First-principles data

crystal  case  theory  remark  result
SiO2 on Si0.5Ge0.5(001) strained to the silicon lattice  Si dangling bond (backed by two Si and one Ge, a model of the Pb1 centre) near the interface, 1.0 Å into the Si0.5Ge0.5 from interface 1, total charge 0, reaction: Si• + NH3 → Si-NH2 + H  RPBE + transition-state theory with a kT/h prefactor  one path at one site in one model; the bonds that change differ from those named; the released atom ends up bonded, not free; not checked against measurements  log10 of the zero-point-corrected forward rate per second (at 125 °C) -4.8; log10 of the zero-point-corrected forward rate per second (at 400 °C) 2.7
N dangling bond (backed by three Si) near the interface of Si3N4 on Si(111)  5.2 Å into the amorphous Si3N4 from interface 1, total charge 0, reaction: N-H + H′2 → N-H′ + HH′  RPBE + transition-state theory with a kT/h prefactor  one path at one site in one model; not checked against measurements  log10 of the zero-point-corrected forward rate per second (at 125 °C) -4.0; log10 of the zero-point-corrected forward rate per second (at 400 °C) 3.1; log10 of the zero-point-corrected reverse rate per second (at 125 °C) -4.1; log10 of the zero-point-corrected reverse rate per second (at 400 °C) 3.1
missing oxygen atom near the interface of o-Hf0.5Zr0.5O2(100) on a-Al2O3  5.9 Å into the orthorhombic Hf0.5Zr0.5O2 from interface 1, total charge +1, reaction: H in the O vacancy → the vacancy + H on a nearby anion  HISS + transition-state theory with a kT/h prefactor  one path at one site in one model; not checked against measurements  log10 of the zero-point-corrected forward rate per second (at 125 °C) -26.2; log10 of the zero-point-corrected forward rate per second (at 400 °C) -10.0
regular Si-Si bond near the SiO2/relaxed Si0.25Ge0.75(001) interface  0.7 Å into the Si0.25Ge0.75 from interface 2, total charge 0, reaction: Si-Si + H2O → Si-OH + H-Si  r²SCAN+rVV10 + transition-state theory with a kT/h prefactor  one path at one site in one model; the bonds that change differ from those named; the reactants have a lower arrangement; not checked against measurements  log10 of the zero-point-corrected forward rate per second (at 125 °C) -6.6; log10 of the zero-point-corrected forward rate per second (at 400 °C) 1.6
ordinary near-interfacial Si-Si bond in atomistic model 2 of SiO2 on a Si(001) substrate  1.9 Å into the Si from interface 1, total charge +1, reaction: Si-H-Si → Si-Si + H on a nearby anion  HISS + transition-state theory with a kT/h prefactor  one path at one site in one model; not checked against measurements  log10 of the zero-point-corrected forward rate per second (at 125 °C) -7.4; log10 of the zero-point-corrected forward rate per second (at 400 °C) 1.1
an O vacancy near the interface of amorphous Al2O3 on monolayer MoS2  2.6 Å into the amorphous Al2O3 from interface 2, total charge +1, reaction: H in the O vacancy → the vacancy + H on a nearby anion  r²SCAN+rVV10 + transition-state theory with a kT/h prefactor  one path at one site in one model; not checked against measurements  log10 of the zero-point-corrected forward rate per second (at 125 °C) -11.5; log10 of the zero-point-corrected forward rate per second (at 400 °C) -1.3; log10 of the zero-point-corrected reverse rate per second (at 125 °C) 7.6; log10 of the zero-point-corrected reverse rate per second (at 400 °C) 10.0
intact Ga–O bond close to the Al2O3/In0.5Ga0.5As(110) interface  0.0 Å into the amorphous Al2O3 from interface 1, the upper (110) face of In0.5Ga0.5As against Al2O3, total charge 0, reaction: Ga-O + H2 → Ga-H + H-O  RPBE + transition-state theory with a kT/h prefactor  one path at one site in one model; not checked against measurements  log10 of the zero-point-corrected forward rate per second (at 125 °C) 4.2; log10 of the zero-point-corrected forward rate per second (at 400 °C) 8.0
N3≡Ga• dangling bond near the Al2SiO5/GaN(0001) interface  0.9 Å into the GaN from interface 1, the Ga face, (0001), of GaN against Al2SiO5, total charge 0, reaction: Ga-H → bare Ga + H on a nearby anion  HSE06 + transition-state theory with a kT/h prefactor  one path at one site in one model; not checked against measurements  log10 of the zero-point-corrected forward rate per second (at 125 °C) -12.7; log10 of the zero-point-corrected forward rate per second (at 400 °C) -2.0
regular Si-O bond near the interface of HfO2/SiO2 on Si(110)  1.0 Å into the amorphous SiO2 from interface 1, the upper (110) face of Si against SiO2, total charge 0, reaction: among the atoms of Si-O + HF, a step that breaks O-H and F-H and forms O-H, Si-F, O-Hf and Si-F  r²SCAN + transition-state theory with a kT/h prefactor  one path at one site in one model; a more direct path may be much lower; not checked against measurements  log10 of the zero-point-corrected forward rate per second (at 125 °C) 2.2; log10 of the zero-point-corrected forward rate per second (at 400 °C) 6.8; log10 of the zero-point-corrected reverse rate per second (at 125 °C) 8.8; log10 of the zero-point-corrected reverse rate per second (at 400 °C) 10.7
O vacancy near the HfO2/SiO2/Si0.5Ge0.5(001) interface (Si0.5Ge0.5 strained to Si)  0.3 Å into the Si0.5Ge0.5 from interface 1, the upper (001) face of Si0.5Ge0.5 against SiO2, total charge 0, reaction: Si-Si + HF → Si-F + H-Si  HSE06 + transition-state theory with a kT/h prefactor  one path at one site in one model; an end point may not be fully relaxed; more than one step, with one saddle converged; not checked against measurements  log10 of the zero-point-corrected forward rate per second (at 125 °C) 0.5; log10 of the zero-point-corrected forward rate per second (at 400 °C) 5.8; log10 of the zero-point-corrected reverse rate per second (at 125 °C) -9.2; log10 of the zero-point-corrected reverse rate per second (at 400 °C) 0.1
near-interfacial V_O in an amorphous Al2O3/SiO2 bilayer, both layers amorphous  0.9 Å into the amorphous SiO2 from interface 1, total charge 0, reaction: Si-Si + H2O → Si-OH + H-Si  r²SCAN+rVV10 + transition-state theory with a kT/h prefactor  one path at one site in one model; an end point may not be fully relaxed; more than one step, with one saddle converged; not checked against measurements  log10 of the zero-point-corrected forward rate per second (at 125 °C) -9.7; log10 of the zero-point-corrected forward rate per second (at 400 °C) -0.2
an O dangling bond (backed by two Hf) near the interface of amorphous HfO2 on monolayer MoS2  1.2 Å into the amorphous HfO2 from interface 1, total charge 0, reaction: O-H → bare O + H on a nearby anion  HISS + transition-state theory with a kT/h prefactor  one path at one site in one model; not checked against measurements  log10 of the zero-point-corrected forward rate per second (at 125 °C) 1.5; log10 of the zero-point-corrected forward rate per second (at 400 °C) 6.4